{"compound": "FePt", "space_group": "R-3m", "system": "(11-20) face, 8.1-Å-thick slab", "method": "WC", "DOS within ~0.2 eV of E_F [states/eV per atom]": 0.883, "spin polarization P close to the Fermi level [%]": -59.33, "largest local magnetic moment (spin contribution) [μB]": 3.168}
{"compound": "Hf5Ga3", "space_group": "P63/mcm", "system": "neutral gallium self-interstitial (Ga(i)), 32-site supercell, μ_Ga at the Ga-rich limit", "method": "MS2", "remark": "doubtful: it includes the strain energy of another functional's geometry", "ΔE_f [eV]": 0.05}